DFT results

gallium nitride (GaN), fluorine–manganese defect pair (FN–MnGa), net spin 4 μB at charge 0 and 5 μB at charge -1 by HISS (remark: one charge is never the lowest (negative U); may be a broken-symmetry spin state; it has rearranged away from the named sites; such values missed their lab check) => vertical photoionization energy (electron release from charge -1) 2.10 eV, vertical emission energy if radiative (hole capture at charge -1) 1.96 eV
4H-SiC (P63mc), P on C's site next to P on Si's site, on the hexagonal site of C and the quasi-cubic site of Si, net spin 0 μB at charge +2 and 1 μB at charge +1 by HSE06 (remark: one charge is never the lowest (negative U); the pair isn't bound at some charges; such energies were too low in their lab check) => vertical photoionization energy (electron release from charge +1) 1.38 eV, vertical emission energy if radiative (hole capture at charge +1) 1.76 eV
m-zirconia, cadmium-for-zirconium substitution (CdZr), net spin 2 μB at charge +2 and 1 μB at charge +1 by r²SCAN (remark: the same atoms are lower as another defect; one charge would lose its carrier to a band; depends on the cell's size; the host also self-traps holes; such energies were too low in their lab check) => vertical photoionization energy (hole release from charge +2) 0.18 eV
c-boron nitride, carbon-for-boron substitution (CB), net spin 1 μB at charge 0 and 0 μB at charge -1 by DD-r2SCAN (remark: one charge is never the lowest (negative U); such values missed their lab check) => vertical photoionization energy (electron release from charge -1) 4.54 eV, vertical emission energy if radiative (hole capture at charge -1) 2.14 eV
monoclinic gallium oxide, iron–hydrogen defect pair (Fe(Ga)–H(i)), on the Ga site with 6 O neighbours at a mean 2.00 Å, net spin 4 μB at charge +2 and 5 μB at charge +1 by HSE06 (remark: the pair isn't bound at some charges; the host also self-traps holes; such energies were too low in their lab check) => vertical photoionization energy (hole release from charge +2) 1.55 eV
m-hafnium oxide, tungsten–vacancy defect pair (WHf–VHf), net spin 0 μB at charge 0 and 1 μB at charge -1 by DD-r2SCAN (remark: one charge is never the lowest (negative U); the host also self-traps holes; such values missed their lab check) => vertical photoionization energy (hole release from charge 0) 5.00 eV
zinc-blende InP (F-43m), W on In's site, net spin 2 μB at charge +1 and 1 μB at charge 0 by r²SCAN (remark: such energies were too low in their lab check) => vertical photoionization energy (electron release from charge 0) 0.14 eV, vertical emission energy if radiative (hole capture at charge 0) 0.89 eV
anatase titanium dioxide (I4_1/amd, #141), titanium monovacancy (VTi), net spin 2 μB at charge 0 and 1 μB at charge -1, in a metastable form at charge -1 by HISS (remark: one charge is never the lowest (negative U); such values missed their lab check) => vertical photoionization energy (electron release from charge -1) 3.64 eV
bixbyite In2O3 (Ia-3), Sn on In's site next to a vacancy of In, on the In site with 6 O neighbours at a mean 2.18 Å and the In site with 6 O neighbours at a mean 2.19 Å, net spin 1 μB at charge -1 and 0 μB at charge -2, in a metastable form at charge -2 by r²SCAN (remark: one charge is never the lowest (negative U); such energies were too low in their lab check) => vertical photoionization energy (electron release from charge -2) 1.13 eV
α-quartz germanium dioxide (P3_121, #152), germanium monovacancy (VGe), net spin 0 μB at charge -2 and 1 μB at charge -3, in a metastable form at charge -2 by HISS (remark: a lower electronic state was found; one charge is never the lowest (negative U); an unsure charge correction; such values missed their lab check) => vertical photoionization energy (electron release from charge -3) 6.87 eV
beta-silicon nitride (P6_3/m, #176), germanium–hydrogen defect pair (Ge(Si)–H(i)), net spin 0 μB at charge +1 and 1 μB at charge 0 by HISS (remark: it has rearranged away from the named sites; one charge is never the lowest (negative U); such values missed their lab check) => vertical photoionization energy (electron release from charge 0) 5.75 eV, vertical emission energy if radiative (hole capture at charge 0) 0.87 eV
hexagonal lanthanum oxide, chromium-for-lanthanum substitution (CrLa), net spin 4 μB at charge -1 and 5 μB at charge -2, in a metastable form at charge -1 by r²SCAN (remark: one charge is never the lowest (negative U); the spin is unsure; such energies were too low in their lab check) => vertical photoionization energy (electron release from charge -2) 1.68 eV
bixbyite yttrium oxide, copper-for-yttrium substitution (CuY), on the Y site with 6 O neighbours at a mean 2.28 Å, net spin 2 μB at charge +2 and 1 μB at charge +1 by HISS (remark: the same atoms are lower as another defect; the host also self-traps holes; such values missed their lab check) => vertical photoionization energy (hole release from charge +2) 2.34 eV
tungstenite (tungsten disulfide) (P6_3/mmc, #194), chlorine-for-sulfur substitution (ClS), net spin 0 μB at charge +1 and 1 μB at charge 0 by r²SCAN (remark: such energies were too low in their lab check) => vertical photoionization energy (electron release from charge 0) 0.46 eV, vertical emission energy if radiative (hole capture at charge 0) 0.63 eV
Si2N2O (Cmc21), vanadium (V, which isn't a vacancy) on Si's site, net spin 2 μB at charge -1 and 3 μB at charge -2 by HSE06 (remark: such energies were too low in their lab check) => vertical photoionization energy (electron release from charge -2) 1.46 eV, vertical emission energy if radiative (hole capture at charge -2) 5.14 eV
silicon (Si), aluminum–gallium defect pair (AlSi–GaSi), net spin 1 μB at charge -1 and 0 μB at charge -2 by DD-r2SCAN (remark: the pair isn't bound at some charges; such values missed their lab check) => vertical photoionization energy (electron release from charge -2) 0.40 eV, vertical emission energy if radiative (hole capture at charge -2) 0.75 eV
ordered Hf0.5Zr0.5O2 (Pc, #7), iron-for-hafnium substitution (FeHf), net spin 4 μB at charge +2 and 5 μB at charge +1, in a metastable form at charge +2 by HISS (remark: the same atoms are lower as another defect; may be a broken-symmetry spin state; the spin is unsure; the host also self-traps holes; such values missed their lab check) => vertical photoionization energy (hole release from charge +2) 2.29 eV
gallium arsenide (GaAs), arsenic–vacancy defect pair (AsGa–VGa), net spin 0 μB at charge -1 and 1 μB at charge -2 by r²SCAN (remark: such energies were too low in their lab check) => vertical photoionization energy (electron release from charge -2) 0.16 eV, vertical emission energy if radiative (hole capture at charge -2) 0.80 eV
low quartz (silica), boron–copper defect pair (B(Si)–Cu(i)), net spin 0 μB at charge 0 and 1 μB at charge -1 by HISS (remark: one charge is never the lowest (negative U); such values missed their lab check) => vertical photoionization energy (electron release from charge -1) 4.10 eV, vertical emission energy if radiative (hole capture at charge -1) 4.87 eV
magnesium oxide (MgO), hafnium-for-magnesium substitution (HfMg), net spin 1 μB at charge +1 and 2 μB at charge 0 by r²SCAN (remark: such energies were too low in their lab check) => vertical photoionization energy (electron release from charge 0) 1.38 eV, vertical emission energy if radiative (hole capture at charge 0) 4.31 eV
alpha-beryllium oxide, fluorine-for-oxygen substitution (FO), net spin 1 μB at charge -2 and 0 μB at charge -3, in a metastable form at charge -2 by DD-r2SCAN (remark: it has rearranged away from the named sites; one charge is never the lowest (negative U); such values missed their lab check) => vertical photoionization energy (electron release from charge -3) 4.53 eV, vertical emission energy if radiative (hole capture at charge -3) 7.19 eV